- GaZnMg₆ (space group I4/mmm, No. 139), lithium at the gallium position, site fraction 1/5: r²SCAN (remark: doubtful) ΔE_sub 0.0 eV
- Cu₃CsS₂ (space group P3̄m1, No. 164), selenium at the sulfur position, site fraction 1/12: WC (remark: doubtful: it includes the strain energy of another functional's geometry) ΔE_sub 0.6 eV
- Sn₃Ge₃Si₈ (space group R3m, No. 160), hydrogen at the germanium position (site 3 of 3), site fraction 1/9: PBEsol (remark: doubtful: it relaxed to a cell whose proportions differ from the given one's by over 8%) ΔE_sub 1.5 eV
- Cu₁₉Ag (space group P1̄, No. 2), nickel at the copper position (site 9 of 10), site fraction 1/38: PBEsol ΔE_sub 0.0 eV
- Ga₂S₂Te (space group I4₁md, No. 109), tin at the tellurium position, site fraction 1/6: PET-OMat-S (machine-learned potential) ΔE_sub 1.6 eV
- Al₄ZnNi (space group Fddd, No. 70), tin at the aluminum position, site fraction 1/16: r²SCAN ΔE_sub 0.5 eV
- BiRh₂La₅ (space group Fmmm, No. 69), lead at the bismuth position, site fraction 1/4: MS-B86bl (remark: doubtful: it includes the strain energy of another functional's geometry) ΔE_sub 0.5 eV
- W₂B (ditungsten boride) (space group I4/mcm, No. 140), zinc at the tungsten position, site fraction 1/16: r²SCAN ΔE_sub 1.4 eV
- Zr₉Hf₃O₄ (space group R32, No. 155), fluorine at the oxygen position (next to 3 Hf and 3 Zr), site fraction 1/8: r2SCAN+D3(BJ) ΔE_sub 2.1 eV
- Mg3Cd3Se4Te2 (space group P3m1), Sb substituting for Te (next to 4 Cd), 1 in 8: HSE06 (remark: doubtful: it includes the strain energy of another functional's geometry) ΔE_sub 1.8 eV
- IrBaP (space group P2₁3, No. 198), antimony at the phosphorus position, site fraction 1/16: PET-OMat-S (machine-learned potential) ΔE_sub 0.9 eV
- Cr (chromium) (space group Pm3̄n, No. 223), scandium on a lattice site (12-fold site), site fraction 1/32: LDA (remark: doubtful: it includes the strain energy of another functional's geometry) ΔE_sub 2.2 eV
- YCs₃F₆ (space group P1̄, No. 2), selenium at the fluorine position (site 1 of 3), site fraction 1/18: SevenNet-l3i5 (machine-learned potential) ΔE_sub 4.9 eV
- In₂Zn₃Se₆ (space group R3, No. 146), sulfur at the selenium position (site 1 of 4), site fraction 1/18: r²SCAN ΔE_sub -0.1 eV
- NiAs-type palladium monotelluride, iodine at the tellurium position, site fraction 1/16: WC (remark: doubtful: it includes the strain energy of another functional's geometry) ΔE_sub 0.3 eV
- Mg₂SeTe (space group Cm, No. 8), antimony at the selenium position (site 2 of 2), site fraction 1/12: PBEsol ΔE_sub 3.1 eV
- In2SnTe (space group I-42d), Ge substituting for Sn, 1 in 8: PBEsol ΔE_sub 0.0 eV
- L10 PtCo (space group P4/mmm, No. 123), beryllium at the cobalt position, site fraction 1/16: HSE06 (remark: doubtful: it includes the strain energy of another functional's geometry) ΔE_sub -0.6 eV
- V₈Nb₃Zr (space group P3m1, No. 156), hafnium at the vanadium position (site 2 of 4), site fraction 1/24: PBEsol ΔE_sub 0.8 eV
- chalcopyrite silver aluminum sulfide (space group I4̄2d, No. 122), tin at the silver position, site fraction 1/8: BEEF-vdW ΔE_sub 1.9 eV
- Cu4In (space group C2/c), Mg substituting for In, 1 in 6: r²SCAN ΔE_sub -0.1 eV
- AgHfGe₂ (space group P4/nmm, No. 129), tin at the germanium position (next to 4 Ge and 4 Hf), site fraction 1/16: r2SCAN+SOC (remark: doubtful: it includes the strain energy of another functional's geometry) ΔE_sub 0.3 eV
- GaPt₃Sc₄ (space group R3̄m, No. 166), indium at the gallium position, site fraction 1/4: PBEsol ΔE_sub 0.5 eV
- Sc2SbSe (space group Pnma), Sn substituting for Sb, 1 in 8: r²SCAN ΔE_sub 0.8 eV